Computed values

the gas-phase dissociative electron attachment e⁻ + BHEt2 → BEt2⁻ + H was studied in ωB97M-V//ωB97X-D3(BJ) (remark: not checked against measurements), where its minimum energy thermochemically required for the reaction at 0 K equals 4.17 eV.